Computed values

* platinum dialuminide in Fm-3m, fluorite-type structure, under a constant hydrostatic tension of 2 GPa, in shear on (001) along [110], other stresses relaxed, stress and strain counted from the hydrostatic state: r²SCAN (remark: past the first instability in r2SCAN) shortest Al-Al distance (among the unstrained crystal's neighbours, at the highest stress) 2.72 Å, longest Al-Al distance (among the unstrained crystal's neighbours, at the highest stress) 3.55 Å, shortest Pt-Al distance (among the unstrained crystal's neighbours, at the highest stress) 2.44 Å, longest Pt-Al distance (among the unstrained crystal's neighbours, at the highest stress) 3.00 Å